- monoclinic HfO2 [P21/c], N on O's site next to Ta on Hf's site, charge -1, spin 1/2, on the O site with 4 Hf at a mean 2.20 Å, about C1 symmetry, nucleus: Hf with 6 O at 2.05 to 2.26 Å and 1 N at 2.12 Å, 3.34 Å from the atom with the most spin: r2SCAN on HSE06 geometries Voronoi spin population of the atom 0.013 electrons
- HfZrO4 [No. 7], N–W defect pair (N_O–W_Hf), atomically ordered alloy, global-minimum geometry for each charge state q: HSE (remark: the supercell may bias an open shell's anisotropy; not checked against measurements) CTL (+1/0) referenced to the valence band edge, cell volume changed hydrostatically by -1.5% 3.775 eV, CTL (+1/0) referenced to the valence band edge, cell volume changed hydrostatically by +1.5% 3.603 eV, defect level E(+1/0) − Ev, (001) biaxial strain of -2% 3.830 eV, ε(+1/0) − E_VBM under [100] uniaxial stress at -1% strain 3.713 eV, ε(+1/0) − E_VBM under [100] uniaxial stress at +1% strain 3.659 eV
- the gas-phase protolysis MoHCp2(OH) + H2O → MoCp2(OH)2 + H2: ωB97X-D3(BJ) entropy of the singlet transition state relative to the separated reactants at 298 K and 1 bar -138.1 J/(mol K), ZPE contribution to ΔH‡ relative to the separated reactants on the singlet surface -7.0 kJ/mol
- wurtzite AlN, P substitutional on Al (P_Al), spin-polarized, total moment 0 μB at charge state 0 and 1 μB at charge state -1: DD-r2SCAN (remark: one charge is never the lowest (negative U)) mass-weighted structural difference ΔQ = (Σ mi ΔR_i²)^½ between charge states 0 and -1 3.28 amu^½ Å, ΔR_max between charge states 0 and -1 0.49 Å
- hydroxylated α-cristobalite SiO2(101) (single silanols, 4.9 OH/nm²), band of the O-H stretch of hydrogen-bonded OH bonded to Si (one mode per cell) at the reacting site before the step O-MoCl4* + N2H4 → O-MoCl3(NHNH2)* + HCl (earlier: MoCl5 binds at O-H and loses Cl as HCl), 1.6 nm² per periodic cell: r2SCAN+rVV10 (remark: not checked against measurements) infrared intensity per cell for polarization perpendicular to the surface 70 km/mol
- solid Ir(C12H15Si)(cod) (C12H15Si has SMILES C[Si](C)(C)[c-]1ccc2ccccc21), molecular crystal, space group Pbca, 8 formula units per primitive cell, hypothetical packing copied from the Co analogue: rev-vdW-DF2 dens. 1.836 g cm⁻³, shortest of the three unit-cell edge lengths 6.538 Å, length of the second-longest crystallographic axis 17.356 Å, longest lattice parameter 31.090 Å
- manganese occupying aluminum sites at a Σ7 (321)/[-111] symmetrical tilt boundary in RuAl with the CsCl structure, 3.0 at/nm² of solute: LDA + Landauer transport (remark: the same calculation in r2SCAN missed its lab check on pure metals' clean boundaries; the solute hardly binds there; the solute's site lies off the boundary plane; what a magnetic solute adds depends strongly on the functional; may not be converged) spin-up areal resistance 2.91 fΩ m², RA of the spin-down channel alone 2.97 fΩ m²
- bare Ir(111), C atom (in C7H9; bonded to 3 C, and to Ir of the surface) of the adsorbed product of the step Ru(EtCp)2 → Ru(EtCp)* + EtCp*, coverage 0.98 per nm²: RPBE ΔSCF on r2SCAN+rVV10 geometries (remark: its lab check passed, but had no case like this; the product may have lower forms) C 1s binding energy (referenced to the Fermi level, calibrated to one measured line) 284.37 eV